Simulation summary

hexagonal MgTaB4 in P6/mmm by DFT (r2SCAN) => bulk modulus B_0 210 GPa
tetragonal LaRhIrGe2 in P4/nmm by DFT (r2SCAN) => bulk modulus B_0 151 GPa
tetragonal HfZr4Cu in P4/mmm by DFT (r2SCAN) => bulk modulus B_0 102 GPa
Sr3Te2Se in P-3m1 by r2SCAN+rVV10 => bulk modulus B_0 40 GPa